DFT results

HfAu2 (I4/mmm) (at 6 GPa) was studied in r²SCAN, where its volumetric change equals -3.190 %.
Within r²SCAN, CsLuCl2Br2 (R3m) (at 1 GPa) is found to have a volumetric change of -3.657 %.
Y4Ir3Au (P4/mmm) (at 6 GPa) was studied in r²SCAN, where its volumetric change equals -4.322 %.
TiMn2Fe5 (I4/mmm) (at 10 GPa) was studied in PBEsol (remark: doubtful), where its volumetric change equals -4.620 %.
Within r²SCAN, SrMg2InGe (I4mm) (at 4.5 GPa) is found to have a volumetric change of -7.960 %.
Sc3Ag3VTe8 (R-3m) (at 1.5 GPa) was studied in PBEsol, where its volumetric change equals -2.625 %.
C2H12B2N2 (P21/c) (at 2 GPa) was studied in HSE06+D3 (remark: doubtful: two programs disagree under rVV10), where its volumetric change equals -9.416 %.
Sc2S (P63mc) (at 3 GPa) was studied in r²SCAN, where its volumetric change equals -3.501 %.
TlMgSbBr6 (P312) (at 1 GPa) was studied in HSE06, where its volumetric change equals -6.250 %.
Hf2Mn3Ga (R-3m) (at 20 GPa) was studied in r²SCAN, where its volumetric change equals -8.182 %.
SrMnP (P4/nmm) (at 1.5 GPa) was studied in PBEsol, where its volumetric change equals -3.375 %.
Within r²SCAN, Ru3ZnSi2 (P4/mmm) (at 9 GPa) is found to have a volumetric change of -3.381 %.
Within r²SCAN+D3(BJ), Sn2Pt3S5Se5 (P3m1) (at 8 GPa) is found to have a volumetric change of -14.08 %.
TiO2 (P63/mmc) (at 8 GPa) was studied in PBEsol, where its volumetric change equals -6.984 %.
Within HSE06, Sc2VPO8 (I-4m2) (at 6 GPa) is found to have a volumetric change of -3.377 %.
Within r²SCAN+D3(BJ), C3H5N3O4 (Cc) (at 1.5 GPa) is found to have a volumetric change of -6.704 %.